Q: What does DFT-HSE06 give for BeTlCl3 [C2/m, monoclinic]?
A: The calculated band gap Eg is 5.23 eV.

Task: estimate the SCAN+rVV10 result for BaGaAl [P-6m2, hexagonal] (remark: doubtful: it includes the strain energy of another functional's geometry).
Answer: formation energy from the elements -0.42 eV/atom

Task: estimate the DFT-PBEsol result for Mg5Zn3 [P63/mcm, hexagonal].
Answer: mean density of states in a window of roughly ±0.4 eV centred on EF 0.353 states/eV per atom

Task: estimate the DFT-PBEsol result for FePtNi5 [R3m, rhombohedral].
Answer: cell parameter a 2.552 Å and cell length c 42.56 Å

Q: What does r2SCAN+SOC give for MgSc2In [Pmmm, orthorhombic]?
A: The mean density of states in a window of roughly ±0.2 eV centred on EF is 0.831 states/eV per atom and the average Fermi velocity is 2.728 10⁵ m/s.

Q: What does rVV10 give for a (0001)-oriented Li2ZnSi surface [P63/mmc, hexagonal] (d_slab = 12.2 Å)?
A: The mean density of states in a window of roughly ±0.2 eV centred on EF is 0.089 states/eV per atom.

Q: What does DFT-PBEsol give for a (11-20)-oriented Ti4AlSiN2 surface [P-6m2, hexagonal] (d_slab = 4.4 Å)?
A: The mean density of states in a window of roughly ±0.2 eV centred on EF is 0.748 states/eV per atom.

Q: What does DFT-r2SCAN give for a neutral vacant Hf site (7-fold site) in Hf5ZnSb3 [P63/mcm, hexagonal] (supercell of 36 atoms)?
A: The average nearest-neighbor outward relaxation at the defect site is -0.136 Å and the largest atomic shift in the host crystal is 0.208 Å.